Calculated properties

At the r2SCAN+rVV10 level, the reaction SiH2Cl2(g) → SiH2Cl* + Cl* (dissociative adsorption) at neighbouring atoms of two dimers in one row (bare Ge and bare Ge) on otherwise hydrogen-terminated Si(001) 2x1 surface (in-plane supercell area 2.36 nm²) (remark: not checked against measurements) shows an adsorption energy before reaction (negative if bound) of -0.41 eV and a reaction energy (from the separated reactants to the product) of -1.76 eV.
At the r2SCAN+rVV10 level, the etch step *Zr + *OH + HF(g) → *Zr-F + H2O(g) (HF turning OH into H2O; once the site has reacted with 1 HF) on clean monoclinic ZrO2(-111) surface (1.33 nm² slab cell) (remark: not checked against measurements; other bonds change too) shows an adsorption energy before reaction (negative if bound) of -0.87 eV.